{"formula": "orthorhombic copper zinc germanium sulfide", "xc": "strained cells' stresses (r2SCAN)", "longitudinal modulus M passed to AMSET [GPa]": 132}
{"formula": "cadmium zinc telluride Cd4ZnTe5", "sg": "R3m, no. 160", "xc": "derived from AMSET without the carriers' screening of phonons (r2SCAN's bands fitted to HSE06's, with spin-orbit coupling), and from the phonons' Boltzmann equation (r2SCAN+rVV10)", "dimensionless figure of merit at 600 K, optimized over hole concentration, with the phonon thermal conductivity scaled from 300 K": 0.277}
{"formula": "zirconium disulfide", "sg": "P-3m1, no. 164", "xc": "r2SCAN+rVV10", "κ_L along a at 300 K (BTE, r2SCAN) [W/(m·K)]": 16.70, "BTE-calculated b-direction phonon thermal conductivity κ_ph at 300 K in r2SCAN [W/(m·K)]": 16.70, "lattice thermal conductivity κ_L in the c direction at 300 K from the phonon BTE with the r2SCAN functional [W/(m·K)]": 3.46, "phonon mean free path at 50% cumulative lattice thermal conductivity at 300 K (BTE, r2SCAN) [nm]": 77.8, "average lattice thermal conductivity κ_L at 300 K without isotope scattering (Boltzmann transport equation, r2SCAN) [W/(m·K)]": 12.46, "four-phonon scattering rate of heat-carrying phonons normalized to their total rate at 300 K (Boltzmann equation, r2SCAN functional) [%]": 7.0, "measured": "thermal conductivity = 2.22 W/(m K)"}
{"formula": "CaB2C6", "sg": "Cmmm", "xc": "r2SCAN+rVV10", "modulus of rigidity [GPa]": 84, "Young modulus [GPa]": 211}
{"formula": "Cu2CdSiSeS3", "sg": "Cm, no. 8", "xc": "HSE06 hybrid DFT", "calculated smallest valence-to-conduction band separation at the same k-point [eV]": 2.09}
{"formula": "cerium vanadium oxide Ce3VO6", "sg": "R-3, no. 148", "xc": "HSE06 hybrid DFT", "calculated smallest valence-to-conduction band separation at the same k-point [eV]": 1.42}
{"formula": "HoWC2", "sg": "Pnma", "case": "(103) surface", "xc": "r2SCAN meta-GGA", "work function [eV]": 3.5}
{"formula": "tricalcium silicate", "sg": "P6_3mc, no. 186", "xc": "r2SCAN meta-GGA", "modulus of rigidity [GPa]": 56, "Young modulus [GPa]": 142, "measured": "Ca3SiO5 (phase not stated): Young's modulus = 135 GPa"}
{"formula": "CuMgInTe3", "sg": "Cm", "xc": "r2SCAN meta-GGA", "magnetic moment [μB/atom]": 0.0}
{"formula": "intermetallic CsAu2Sn2", "sg": "C2/m, no. 12", "xc": "r2SCAN meta-GGA", "enthalpy of formation [eV atom⁻¹]": -0.3}
{"formula": "yttrium niobium oxide YNb3O9", "sg": "Pmc2_1, no. 26", "xc": "TASK", "TASK-calculated energy separation between the lowest direct gap and the fundamental gap [eV]": 0.09}
{"formula": "Ag2Ga2SeS3", "sg": "C2, no. 5", "case": "(110) face", "xc": "r2SCAN+rVV10", "surface energy γ [J/m²]": 0.6}
{"formula": "copper vanadium fluoride CuVF6", "sg": "P-1, no. 2", "xc": "r2SCAN meta-GGA", "enthalpy of formation [eV atom⁻¹]": -2.7}
{"formula": "copper zinc aluminum telluride CuZn2AlTe4", "sg": "I-42m, no. 121", "xc": "Boltzmann equation in r2SCAN+rVV10", "coherence fraction κ_C/(κ_P + κ_C) at 300 K from r2SCAN BTE calculations [%]": 0.86, "κ_L,max/κ_L,min at 300 K (r2SCAN, BTE)": 1.03, "lattice thermal conductivity along the least conductive direction at 300 K (BTE, r2SCAN) [W/(m·K)]": 12.29, "mean fractional phonon linewidth at T = 300 K from r²SCAN Boltzmann transport calculations [%]": 1.00, "average lattice thermal conductivity at 300 K from the Boltzmann transport equation with r2SCAN [W/(m·K)]": 12.50}
{"formula": "intermetallic CaZr2Rh3", "sg": "P4/mmm, no. 123", "xc": "r2SCAN meta-GGA", "ρ(300 K) for 8 nm × 8 nm wire (r2SCAN, SOC-corrected where applicable) [μΩ·cm]": 20.1, "Drude relaxation time at 300 K (r2SCAN, with any spin-orbit correction) [fs]": 16.5, "phonon contribution to the resistivity at 77 K from Ziman's formula with the r2SCAN functional and any spin-orbit coupling (SOC) correction [μΩ·cm]": 3.17, "unscreened free-carrier plasma energy (r2SCAN meta-GGA, any SOC correction included) [eV]": 4.27, "(1/ρ)(dρ/dT) of the phonon-limited resistivity at 300 K in r2SCAN with any SOC correction [% per K]": 0.349, "ratio of the largest to the smallest principal resistivity": 1.51}
{"formula": "lanthanum yttrium scandium oxide LaY3Sc4O12", "sg": "Pm, no. 6", "xc": "r2SCAN+rVV10", "enthalpy of formation [eV atom⁻¹]": -3.9}
{"formula": "RbSbBrF3", "sg": "P-1, no. 2", "xc": "strained cells' stresses (r2SCAN+rVV10)", "longitudinal modulus M passed to AMSET [GPa]": 36}
{"formula": "SnTe", "sg": "R3m", "xc": "r2SCAN+rVV10", "r2SCAN full-QHA average linear CTE at 300 K [10⁻⁶/K]": 10.0, "degree of cancellation of the positive thermal expansivity contribution by negative-γ phonon modes at T = 300 K (r2SCAN meta-GGA) [%]": 27, "measured": "SnTe (Fm-3m): linear thermal expansion coefficient = 20.8 10⁻⁶/K (300 K)"}
{"formula": "beta-iron(II) molybdate", "xc": "r2SCAN+U with independent particles and r2SCAN+U's gap", "spread of the absorption onset energy E_onset between polarisations [eV]": 0.19, "high-frequency dielectric constant ε_∞ in the independent-particle approximation": 4.87, "α(589 nm) [per μm]": 1.33, "maximum theoretical power conversion efficiency (PCE) of a solar absorber layer 50 nm thick [%]": 6.9}
{"formula": "chalcopyrite zinc silicon arsenide", "xc": "HSE06+D3", "calculated smallest valence-to-conduction band separation at the same k-point [eV]": 1.70, "volumetric mass density [g/cm^3]": 4.86, "formation energy ΔE_cp relative to the most competing phases [meV atom⁻¹]": -101, "measured": "smallest direct gap = 2.13 eV (chalcopyrite, 298 K), density = 4.69 g/cm³ (chalcopyrite, pycnometric)"}
{"formula": "Sn3As2Te2S4", "sg": "R-3m, no. 166", "xc": "r2SCAN+rVV10", "volumetric mass density [g/cm^3]": 5.42, "formation energy ΔE_cp relative to the most competing phases [meV atom⁻¹]": 87, "atomisation energy per atom [eV atom⁻¹]": 3.33}
{"formula": "Al2SiS", "sg": "I-42d, no. 122", "xc": "r2SCAN meta-GGA", "magnetic moment [μB/atom]": 0.0}
{"formula": "lanthanum vanadium oxide La11V4O26", "sg": "P-1, no. 2", "xc": "r2SCAN meta-GGA", "bulk modulus [GPa]": 94}
{"formula": "silver indium gallium sulfide Ag2InGaS4", "sg": "I-4, no. 82", "xc": "Boltzmann equation in r2SCAN", "relative coherence contribution to the lattice thermal conductivity at 300 K (r2SCAN) [%]": 12.62, "κ_L,max/κ_L,min at 300 K (r2SCAN, BTE)": 1.13, "lattice thermal conductivity along the least conductive direction at 300 K (BTE, r2SCAN) [W/(m·K)]": 0.76, "average frequency-normalised phonon broadening at 300 K at the r2SCAN level [%]": 3.6, "average lattice thermal conductivity at 300 K from the Boltzmann transport equation with r2SCAN [W/(m·K)]": 0.83}